[r²SCAN + SOC] hexagonal Ba3Sr3As4P2 (#189) (remark: The undoped crystal's own electrons and holes change the coefficient by 10 μV/K or more up to 10¹⁸ per cm³ at 600 K and up to 10¹⁹ at 900 K, and the second set's often at heavier doping and lower temperature too. Those values, of which some even have their sign reversed, hang on the gap, and on giving electrons and holes the same relaxation time. r2SCAN usually makes a gap too narrow. HSE06 gives these bands a gap of 0.87 eV): undoped thermopower at 300 K with ∇T along a = 110 μV/K, undoped thermopower at 600 K with ∇T along a = 78 μV/K, undoped thermopower at 900 K with ∇T along a = 43 μV/K, Seebeck coefficient S_c of the undoped material at 300 K = -627 μV/K, Seebeck coefficient S_c of the undoped material at 600 K = -404 μV/K, Seebeck coefficient S_c of the undoped material at 900 K = -351 μV/K
[r²SCAN + SOC] rhombohedral Bi2MgTe4 (#166) (remark: The undoped crystal's own electrons and holes change the coefficient by 10 μV/K or more up to 10¹⁹ per cm³ at 600 K and up to 10²⁰ at 900 K, and the second set's often at heavier doping and lower temperature too. Those values, of which some even have their sign reversed, hang on the gap, and on giving electrons and holes the same relaxation time. r2SCAN usually makes a gap too narrow. HSE06 gives these bands a gap of 0.32 eV): undoped thermopower at 300 K with ∇T along a = -236 μV/K, undoped thermopower at 600 K with ∇T along a = -119 μV/K, undoped thermopower at 900 K with ∇T along a = -77 μV/K, Seebeck coefficient S_c of the undoped material at 300 K = 296 μV/K, Seebeck coefficient S_c of the undoped material at 600 K = 257 μV/K, Seebeck coefficient S_c of the undoped material at 900 K = 255 μV/K
[r²SCAN + SOC] TaB (Cmcm) (remark: The undoped crystal's own electrons and holes change the coefficient by 10 μV/K or more up to 10²¹ per cm³ at 300 K, up to 10²¹ at 600 K and up to 10²¹ at 900 K, and the second set's often at heavier doping and lower temperature too. Those values, of which some even have their sign reversed, hang on the overlap, and on giving electrons and holes the same relaxation time. r2SCAN can close a real gap. HSE06 gives these bands no gap): intrinsic S at 300 K = -13 μV/K, intrinsic S at 600 K = -25 μV/K, intrinsic S at 900 K = -34 μV/K
[HSE06 + SOC] marcasite-type CoAs2: intrinsic S at 300 K = -2 μV/K, intrinsic S at 600 K = -3 μV/K, intrinsic S at 900 K = -4 μV/K